Formula, Symmetry, System, Functional, Remark, Result
ordered Cd0.375Zn0.625S, "P3m1, trigonal", -, r2SCANh, -, theoretical smallest direct gap 2.464 eV
GaAlN2, R-3m, -, HSE06 hybrid DFT, -, theoretical band gap 3.75 eV
GeSc2STe3, "R3m, rhombohedral", -1% biaxial strain in the (0001) plane, r2SCAN meta-GGA, -, density of states within about 0.2 eV of the Fermi level 0.239 states/eV per atom
3R-NbSe2, R3m, -, r2SCAN+D3(BJ), -, density of states within about 0.4 eV of the Fermi level 0.716 states/eV per atom
Nb5Zn, "P-62m, hexagonal", -, HSE06 hybrid DFT, -, theoretical band gap 0.00 eV
NaIO3, P63, -, HSE06 hybrid DFT, -, theoretical smallest direct gap 5.630 eV
BaSr3Mg2Sb2As2, "Cm, monoclinic", -, DFT (PBEsol), doubtful: two programs disagree under PBEsol, electron effective mass 0.34 m_e
ordered Hf0.5Ti0.5Ru, "P4/mmm, tetragonal", -, r2SCAN meta-GGA, -, formation energy -0.82 eV/atom